Simulation summary

- beta-Ga2O3 (C2/m), Cu on Ga's site, charge -1, spin 1/2, on the Ga site with 6 O at a mean 2.00 Å, about C1 symmetry, nucleus: O with 3 Ga at 1.83 to 2.01 Å and 1 Cu at 2.25 Å, 2.25 Å from the atom with the most spin: DFT-HSE06 atomic p spin population ρp (PAW sphere) 0.010 electrons
- quartz (silica) (P3_221, trigonal), magnesium-on-silicon substitution paired with an oxygen vacancy, charge -1, spin 1/2, about C1 symmetry, nucleus: O with 2 Si at 1.61 Å, 1.61 Å from the atom with the most spin: DFT-HSE06 atomic p spin population ρp (PAW sphere) 0.036 electrons
- theta-Al2O3 (C2/m), vacancy of Al, charge +1, spin 1, on the Al site with 4 O at a mean 1.77 Å, about C1 symmetry, nucleus: O with 3 Al at 1.76 to 1.84 Å, 7.72 Å from the atom with the most spin: DFT-HSE06 (remark: the state is in doubt) atomic p spin population ρp (PAW sphere) 0.017 electrons
- InGaZnO4 (P2/m), F on O's site next to interstitial F, Ga and Zn ordered in rows, charge +2, spin 1, on the O site with 2 Ga and 2 Zn at a mean 1.99 Å, about C1 symmetry, nucleus: O with 1 Ga at 1.82 Å and 2 Zn at 2.10 to 2.13 Å, 5.79 Å from the atom with the most spin: DFT-HSE06 (remark: the defect's images may have set the spin's place) atomic p spin population ρp (PAW sphere) 0.422 electrons
- wurtzite AlN (P63mc), interstitial Al, charge 0, spin 1/2, about Cs symmetry, nucleus: N with 4 Al at 1.87 to 1.89 Å, 1.89 Å from the atom with the most spin: DFT-HSE06 atomic p spin population ρp (PAW sphere) 0.024 electrons
- m-hafnium oxide, nitrogen at an interstitial site paired with nitrogen at an interstitial site, charge +1, spin 1/2, about C1 symmetry, nucleus: N with 1 N at 1.31 Å, 1 O at 1.38 Å and 3 Hf at 2.12 to 2.87 Å, part of the defect and with the most spin: DFT-HSE06 (remark: this charge is never the stable one) atomic p spin population ρp (PAW sphere) 0.268 electrons
- wurtzite gallium nitride (P6_3mc, hexagonal), iron-on-gallium substitution paired with a nitrogen vacancy, charge +2, spin 2, about Cs symmetry, nucleus: N with 3 Ga at 1.92 to 1.96 Å and 1 Fe at 1.93 Å, 1.93 Å from the atom with the most spin: DFT-HSE06 atomic p spin population ρp (PAW sphere) 0.066 electrons
- Si2N2O (disilicon dinitride oxide) (Cmc2_1, orthorhombic), boron-on-silicon substitution, charge +1, spin 1, about C1 symmetry, nucleus: O with 2 Si at 1.61 to 1.65 Å, 2.68 Å from the atom with the most spin: DFT-HSE06 atomic p spin population ρp (PAW sphere) 0.022 electrons